DFT results

At the r2SCAN meta-GGA level, Ge-substituted InAs (F-43m, As-site dopant fraction 6.25%, dopant concentration 1.1×10²¹ cm⁻³) (periodically arranged neutral impurities, cell dimensions from r2SCAN+rVV10 for the undoped crystal, no spin-orbit interaction) (remark: not checked against measurements) shows an E$_{VBM}$ − E$_{F}$ of 0.249 eV and a conduction band minimum relative to the Fermi level of 0.347 eV.

According to r²SCAN+rVV10, adsorbed SiCl$_{4}$ on bare Ru(10-10) (non-dissociative adsorption, θ = 1.09 nm⁻²) (remark: at best metastable, as a reacted form is lower in r2SCAN+rVV10) has a length of the shortest adsorbate-to-surface Cl-Ru bond of 2.40 Å, a length of the shortest adsorbate-to-surface Si-Ru bond of 2.32 Å and a largest change in d(Si–Cl) from the free to the adsorbed molecule of 0.323 Å.

At the DD-RSH-CAM level, C at the Ge position in Ge$_{4}$Se$_{3}$S [P-1] (ordered compound, not a random alloy, Wyckoff site 2i, 3 × Se at d$_{avg}$ = 2.55 Å) shows a photoluminescence linewidth at 300 K for recombination of a conduction-band electron with the defect in charge state +1 of 0.34 eV.

According to ωB97M-V//PBE0-D3(BJ), the gas-phase reaction Zn(vinyl)Cl → ZnCl + vinyl (remark: not checked against measurements) has a BDE_298 of 341.5 kJ mol⁻¹, a ΔG$_{rxn}$ at 298 K and 1 bar of 294 kJ mol⁻¹, a ΔG$_{rxn}$ at 500 K and 1 bar of 261 kJ mol⁻¹ and a ΔG$_{rxn}$ at 700 K and 1 bar of 229 kJ mol⁻¹.